Computed values

| compound | space group | system | theory | remark | result | measured |
|---|---|---|---|---|---|---|
| Au2GaSbSn2 | P-4m2 | - | RPBE+SOC | doubtful | density of states N(E) averaged over approximately EF ± 0.4 eV 0.490 states/eV per atom | - |
| AlCu | C2/m | (001) surface, 13.0 Å film | rVV10 | - | calculated bandgap 0.00 eV | bulk AlCu (body-centered orthorhombic): band gap = 0 eV (metallic, no gap) |
| monoclinic zinc tungstate | - | (001)-oriented surface, 10.0 Å film | HSE06@PBE | - | calculated bandgap 5.06 eV | - |
| CdMgTe2 | P3m1 | substitutional Bi on the Te site (Bi_{Te}) (next to 3 Cd and 1 Mg), 1 in 18 | DFT (PBEsol) | doubtful | total magnetization of the cell 0.498 Bohr magnetons; maximum site-projected spin moment 0.112 Bohr magnetons | - |
| hexagonal gallium nitride | - | (10-10)-oriented surface, 8.3 Å film | PBEsol+D3(BJ) | - | E_vac − E_VBM 5.76 eV | GaN (P63mc): ionisation energy = 7.5 eV (p-type; sum of electron affinity and band gap) |
| CdTe | Imm2 | As substituting for Te, under +1% of biaxial strain in the (110) plane, 1 in 16 | SevenNet-0 (machine-learned potential) | - | substitutional energy 0.93 eV | - |
| AgLiS | I4/mmm | - | DFT (PBE) | - | volume per atom 23.1 Å³/atom | - |
| Fe6GeSi2Sn3 | P-6m2 | - | PET-OMat-S (machine-learned potential) | - | elastic stiffness constant C44 51.94 GPa; Γ-point frequency of the computational cell's topmost phonon branch 351.6 cm-1; mixing enthalpy with respect to P-6m2 Fe2SnGe and P-6m2 Fe2SnSi -12.89 meV per atom | - |